DFT results

crystal; system; method; remark; ¹⁷O C_Q [MHz]
a-InGaZnO4 obtained at a quenching rate of 3 K ps⁻¹; "O atom (bonded to 3 Ga; 3.74 Å from the defect) at an O vacancy holding two H (charge 0; as two H on metals; the missing O was bonded to 1 In, 1 Ga and 2 Zn; nearest metals Ga at 1.9 Å, Zn at 2.2 Å, In at 2.4 Å, Zn at 2.5 Å and Ga at 3.5 Å)"; LAK on r²SCAN geometries; "such values missed their lab check; a learned potential made the glass"; 3.77